{"formula": "AlGa₃PAs₃", "sg": "#160", "xc": "PBEsol", "calculated min. direct gap [eV]": 0.924}
{"formula": "ordered Mg₀.₅Zn₀.₅Se", "sg": "#160", "xc": "LDA", "hole effective mass m_h* harmonically averaged over directions [mₑ]": 0.294}
{"formula": "CuTiSiP", "sg": "#129", "case": "with the lattice vectors of ZrCuSiP", "xc": "LDA", "N(E) within ~0.2 eV of E_F [states/eV per atom]": 0.276}
{"formula": "ordered HgSe₀.₅Te₀.₅", "sg": "#31", "xc": "LDA", "calculated electronic band gap [eV]": 0.00}
{"formula": "AlCuSTe", "sg": "#24", "xc": "PBEsol", "elastic-constant Debye temperature T_D [K]": 292.3, "hole effective mass m_h* harmonically averaged over directions [mₑ]": 0.320}
{"formula": "Mo₂TiTa", "sg": "#65", "xc": "optPBE-vdW", "formation enthalpy [eV per atom]": -0.08}
{"formula": "PtPdEu₂Ge₆", "sg": "#38", "xc": "HSE06", "calculated electronic band gap [eV]": 0.00}
{"formula": "CuIr", "sg": "#141", "case": "with the lattice vectors of IrRh", "xc": "MS-B86bl", "calculated electronic band gap [eV]": 0.00}
{"formula": "SnV₅", "sg": "#65", "xc": "PET-MAD-S 1.6 (machine-learned potential)", "remark": "without LO-TO splitting", "ω_max(Γ) [cm⁻¹]": 317}
{"formula": "HfRuCu4", "sg": "F-43m", "xc": "r2SCAN", "electron-phonon resistivity at 300 K [μΩ·cm]": 76.3}
{"formula": "NbGaO₄", "sg": "#216", "xc": "MS-B86bl", "formation enthalpy [eV per atom]": -2.25}
{"formula": "AuBa₂O₂F", "sg": "#166", "xc": "optB86b-vdW", "formation enthalpy [eV per atom]": -2.49}
{"formula": "hcp Al", "sg": "#194", "case": "+1.6% uniaxial strain parallel to [0001]", "xc": "PBEsol", "remark": "without LO-TO splitting", "ω_max(Γ) [cm⁻¹]": 304}
{"formula": "Y₃As₂Bi", "sg": "#164", "case": "-1.6% isotropic strain within the (0001) plane", "xc": "r2SCAN", "cell parameter a [Å]": 4.140, "c-axis lattice parameter [Å]": 10.62, "ρ [g/cm^3]": 6.586, "mean distance to the closest neighbouring atom [Å]": 2.936, "shortest Bi nearest-neighbour distance [Å]": 3.116, "longest Bi–neighbour distance in the first coordination sphere [Å]": 3.116}
{"formula": "CoTaGe", "sg": "#129", "case": "-0.75% uniaxial strain parallel to [001]", "xc": "HISS", "calculated electronic band gap [eV]": 0.00}
{"formula": "Cs₂P₂SO₅", "sg": "#44", "case": "-2% isotropic strain within the (001) plane", "xc": "PET-OMat-S (machine-learned potential)", "volume [Å³/atom]": 24.8}
{"formula": "InCa₂O₃Cl", "sg": "#129", "xc": "r2SCAN", "ρ [g/cm^3]": 4.109, "mean distance to the closest neighbouring atom [Å]": 2.256, "cell parameter a [Å]": 4.064, "c-axis lattice parameter [Å]": 13.62, "Ca-site bond distance averaged over the first neighbor shell [Å]": 2.403}
{"formula": "rock salt ZrO", "xc": "PBEsol", "remark": "without LO-TO splitting", "ω_max(Γ) [cm⁻¹]": 404}
{"formula": "TiPt6Pd", "sg": "P4/mmm", "xc": "HISS", "calculated electronic band gap [eV]": 0.00}
{"formula": "Hf2ZrInC", "sg": "P4/mmm", "xc": "PET-OMat-S (machine-learned potential)", "formation enthalpy [eV per atom]": -0.52}
{"formula": "MgGeP2", "sg": "I-42d", "case": "+2% biaxial strain in the (100) plane, other dimensions held", "xc": "PBEsol", "remark": "without LO-TO splitting", "ω_max(Γ) [cm⁻¹]": 361}
{"formula": "YTeH", "sg": "#194", "xc": "optPBE-vdW", "volume [Å³/atom]": 20.0}
{"formula": "CrVZr₂", "sg": "#166", "xc": "MACE-MPA-0 (machine-learned potential)", "stiffness matrix element C44 [GPa]": 38.87, "highest Γ-point phonon frequency of the simulation cell [cm⁻¹]": 169.5, "Poisson's ratio (Voigt–Reuss–Hill average)": 0.351, "longitudinal wave speed c_L in a polycrystal [km s⁻¹]": 4.474, "aggregate shear-wave velocity V_S [km s⁻¹]": 2.144, "elastic-constant Debye temperature T_D [K]": 274.0}
{"formula": "ZnBeTeSe", "sg": "#9", "xc": "r2SCAN", "volume [Å³/atom]": 22.5}